First-principles data

| Formula | Symmetry | Case | Method | Remark | Result |
|---|---|---|---|---|---|
| amorphous HfO$_{2}$ with 6.7 OH/nm² | - | reaction CH3O3S* + H2O → MeSO3H + OH* at a full inhibitor layer of methanesulfonic acid (bound by MeSO3H + OH* → CH3SO3* + H2O; 4.2 per nm²), A = 1.19 nm² per cell | r2SCAN+rVV10 | this method missed its lab check on layers' densities and losses; a higher saddle may lie on the way; one patch of a glass that a learned potential made | activation barrier from the adsorbed state 2.56 eV; ΔE$_{TS}$ (vs. separated reactants) 1.55 eV |
| gas-phase dissociative ionization e⁻ + SiMe3(NCO) → SiMe2(NCO)⁺ + CH3 + 2 e⁻ | - | - | r2SCAN-D4//ωB97X-D3(BJ) | not checked against measurements | 0 K thermochemical limit for the reaction 10.26 eV |
| amorphous SiO$_{2}$ with 4.1 OH/nm² | - | reaction [CH3O3S]* + Ru(tmm)(CO)3 → [CH3O3S]Ru(tmm)(CO)2* + CO (Ru(tmm)(CO)3 = tricarbonyl(trimethylenemethane)ruthenium) at a full inhibitor layer of methanesulfonic acid (bound by MeSO3H + OH* → CH3SO3* + H2O; 3.4 per nm²), A = 1.45 nm² per cell | HSE06-D3(BJ)//r2SCAN+rVV10 | not checked against measurements; one patch of a glass that a learned potential made; the slab has a lower form | reaction energy from the separated reactants to the adsorbed products 1.31 eV; energy of the separated products relative to the separated reactants 1.47 eV |
| (100)-oriented Si$_{0.5}$Ge$_{0.5}$ with a 2×1 surface whose dimer atoms each carry one H | - | etch step (*Ge)2(*GeH)Si(OH) + H2O(g) → (*Ge)2Si(OH)2 + *GeH2 (H2O breaking the Si-Ge dimer bond), reacting Si: initial d(Si-O) = 1.66 Å, d(Si-Ge) = 2.39, 2.39, 2.46 Å, 2.46 Å bond broken, 1.22 nm² supercell | RPBE//r2SCAN+rVV10 | not checked against measurements; one random arrangement of the alloy | E$_{ads}$ = E(surface + reactant) − E(surface) − E(reactant) -0.17 eV; energy of reaction (infinitely separated reactants to product) -0.31 eV; energy change on forming the product from the separated reactants at the most favourable site identified -0.36 eV |
| a 5-atom Pd cluster on bare α-Al2O3(0001) | - | lowest form found, unreacted with the surface | GGA-PBEsol | the same calculation in r2SCAN+rVV10 missed its lab check | energy gain per atom on clustering of isolated adatoms (positive if clustering is favourable) 1.10 eV; binding energy of one atom to the rest of the adsorbed cluster, relative to an isolated adatom (positive if bound) 1.21 eV; energy per metal atom referenced to the bulk phase of the metal 1.64 eV; average binding energy per atom of the supported cluster, free-atom reference (positive = bound) 2.81 eV; fragmentation energy into adsorbed clusters of 3 and 2 atoms 2.47 eV |
| a-InGaZnO$_{4}$ at a low density of 5.24 g/cm³ | - | O atom (neighbours Zn at 1.97 Å (which has 4 O), In at 2.07 Å (6 O), In at 2.14 Å (5 O)), pristine structure from quench run 3, 1 eV line broadening, absolute energy scale set by the measured peak of ZnO | r2SCAN with half a core hole | not checked against measurements; a learned potential made the glass | X-ray absorption cross-section σ at O K-edge peak 1 of 3 0.86 Mb; σ$_{peak}$ (O K-edge, 2nd of 3 peaks) 1.00 Mb; σ$_{abs}$ at the 3rd of 3 O K-edge peaks 0.57 Mb |
| MoO$_{2}$Cl$_{2}$ on unpassivated TiN(100) | - | molecular adsorption, coverage 0.86 nm⁻² | rev-vdW-DF2 | the same calculation in r2SCAN+rVV10 missed its lab check | E$_{ad}$ (negative values indicate attraction to the surface) -4.16 eV |
| HfAl$_{2}$O$_{5}$ with an amorphous structure | - | reaction Al-O + NH3 → Al-NH2 + H-O of one molecule with one Al-O bond, one bond chosen as representative, 1.85 Å long, coordination 5 O at the attacked Al and 3 Al at the leaving O, angles to the bond at that O 100° and 131° | r2SCAN+rVV10 | not checked against measurements; a learned potential made the glass; other bonds change too; the search is unsure in glasses with a metal | encounter complex energy relative to the infinitely separated molecule and glass 0.73 eV |
| pristine mixed-dimer-terminated InP(001)-2×4 | - | reaction Al(CH3)3(g) → Al(CH3)2* + CH3* (dissociative adsorption; Al(CH3)2 goes to the P atom and CH3 to the In atom) at the two atoms of one dimer (bare In and bare P), A = 2.77 nm² per surface cell | RPBE//r2SCAN+rVV10 | not checked against measurements | adsorption energy before reaction, E(adsorbed) − E(separated) -0.36 eV; E$_{rxn}$ (product vs. separated reactants) -0.41 eV |
| delta-Pd$_{2}$Al$_{3}$ | - | - | HSE | not checked against measurements | areal ballistic conductance for transport normal to the (0001) plane 0.442 ×10¹⁵ S/m²; areal ballistic conductance for transport normal to the (10-10) plane 0.559 ×10¹⁵ S/m²; areal ballistic conductance for transport normal to the (11-20) plane 0.549 ×10¹⁵ S/m²; areal ballistic conductance for transport normal to the (10-11) plane 0.532 ×10¹⁵ S/m²; orientation-averaged ballistic conductance per unit area 0.523 ×10¹⁵ S/m² |
| elemental silicon | - | O$_\text{i}$-Se$_\text{Si}$, charge 0, Cs symmetry, local vibrational mode: the 2nd highest of 2, mostly of atoms other than the defect's O | RPBE at r2SCAN's lattice | - | harmonic frequency calculated in the 64-atom host supercell with one k-point 619 1/cm |
| hexagonal lanthanum(III) oxide | No. 164 | Pt$_\text{i}$ center | DD-RSH-CAM | a further charge may be stable; a lower state may be missing; this method missed its lab check | most positive stable charge 4 e; lowest value of q among the stable charge states 0.00 e |
| free-standing (112) slab of tetragonal (P42/nmc) ZrO$_{2}$ with 6 cation layers | - | indices in the a, b, c = 3.6, 3.6, 5.2 Å setting, adsorbate-free, no symmetry breaking allowed | r2SCAN+rVV10 | the same calculation in HSE06 missed its lab check; keeps its phase only while its symmetry is held; the k-mesh can miss a band edge | bulk-referenced ionization potential (average of the two surfaces) 6.30 eV |
| bare NiAl(110) surface | - | C atom (in C2H3O; bonded to O and C, and to Ni of the surface) of reacted acetic acid (split into C2H3O (on Al and Ni) and OH (on Al and Ni)), at a coverage of 1.08/nm² | PBEsol ΔSCF on r2SCAN+rVV10 geometries | its lab check passed, but had no case like this; other products may be lower | E$_{B}$(C 1s) (E$_{F}$ = 0, calibrated to one experimental line) 285.37 eV |
| a-InGaZnO (In:Ga:Zn = 2:1:2) | - | Zn atom (neighbours O at 1.93, 1.94 and 2.11 Å; nearest metal In at 3.00 Å; 1.89 Å from the defect) at an O vacancy (charge +1; the missing O was bonded to 2 In, 1 Ga and 1 Zn; nearest metals Ga at 1.8 Å, Zn at 1.9 Å, In at 2.7 Å, In at 2.7 Å and Zn at 3.3 Å) | HSE06 on r2SCAN geometries | not checked against measurements; a learned potential made the glass; the isotropic part lacks core polarization; this form is never the stable one in HSE06 | ⁶⁷Zn isotropic hyperfine parameter A$_{iso}$ 212 MHz; principal ⁶⁷Zn hyperfine coupling constant of smallest magnitude 204 MHz; ⁶⁷Zn hyperfine tensor eigenvalue of second-largest magnitude 204 MHz; largest-magnitude ⁶⁷Zn A-tensor principal component 228 MHz |
| gas-phase dissociative ionization e⁻ + Ga(allyl)Me2 → GaMe2 + allyl⁺ + 2 e⁻ | - | - | ωB97M-V//ωB97X-D3(BJ) | not checked against measurements | 0 K thermochemical limit for the reaction 10.57 eV |
| cubic boron monoarsenide | - | Sb$_\text{As}$ center | r²SCAN | - | QTAIM charge of the Sb atom with the defect in the 0 charge state 0.53 e |
| beta-trisilicon tetranitride | - | chromium interstitial migration, path: the lowest for long-range travel along one line, charge +1 | HSE | the supercell may bias an open shell's anisotropy; not checked against measurements | slope of migration energy vs. tensile biaxial strain in the (001) plane -10 meV/%; strain sensitivity of the diffusion (migration) barrier, ∂E$_{m}$/∂ε, uniaxial stress along [100], tension positive -3 meV/% |
| an O vacancy near the interface of SiO2 on the polar faces of GaN | - | 0.7 Å into the amorphous SiO2 from interface 1, the Ga face, (0001), of GaN against SiO2, at a site bonded to 2 Ga + 1 Si | HSE | one site in one model | integrated spin density in charge state -1 1 μ_B; closest Si···Ga approach across the vacancy at charge state -1 2.48 Å; highest Hirshfeld atomic spin density, on Ga, q = -1 0.51 μ_B |
| Ge + Y system (two neutral atoms in free space) | - | lowest-lying electronic state obtained | scalar-relativistic r2SCAN | - | energy of the HOMO with the atoms 1.3 Å apart -3.45 eV; energy of the HOMO with the atoms 1.4 Å apart -3.48 eV; energy of the HOMO with the atoms 1.5 Å apart -3.52 eV; energy of the HOMO with the atoms 1.6 Å apart -3.56 eV; energy of the HOMO with the atoms 1.8 Å apart -3.61 eV; energy of the HOMO with the atoms 2 Å apart -3.92 eV |
| orthorhombic Pbca (antipolar) HfO$_{2}$ doped with Sc at a 6.25% cation-site fraction and O-deficient through 1.56% compensating and 3.12% uncompensated O-site vacancies | - | 0 GPa, Hf$_{30}$Sc$_{2}$O$_{61}$ quasirandom supercell, single configuration | HSE06 on r2SCAN+rVV10 geometries | not checked against measurements | energy difference from the polar Pca2_1 phase, E − E(Pca2_1) -8.1 meV per formula unit |
| gaseous VI | - | name: vanadium monoiodide | r2SCAN-D4//ωB97X-D3(BJ) | not checked against measurements; a ground state's spin is unsure; probably a little low, as the bonds to iodine come out too short | anion vertical detachment energy 1.02 eV |
| gaseous Sn(iPr)4 | - | - | PBE0-D3(BJ) | - | dipole moment 0.15 D; energy of the highest occupied molecular orbital -6.65 eV; calculated HOMO–LUMO gap 6.40 eV; zero-point vibrational energy 978.1 kJ mol⁻¹; standard-state entropy at 298 K 612 J/(mol K); wavenumber of the strongest IR-active mode in the harmonic approximation 3014 1/cm |
| an isolated pair of neutral C and Hf atoms | - | lowest electronic state found, relative to the separate atoms | scalar-relativistic r2SCAN | not checked against measurements; lacks spin-orbit coupling, which matters here | energy relative to the separated atoms at R = 1.4 Å 0.158 eV; energy relative to the separated atoms at R = 1.5 Å -2.405 eV; energy relative to the separated atoms at R = 1.6 Å -3.874 eV |